Simulation summary

When the reaction Sr* + 2 F* + NH3(g) → Sr vacancy + SrF2(NH3)(g) at a top Sr atom (originally bonded to 7 F) on SrF2(111) (1.29 nm² cell) is calculated with ωB97M-V//r2SCAN+rVV10 (remark: not checked against measurements), the overall reaction energy per atom removed is 6.02 eV.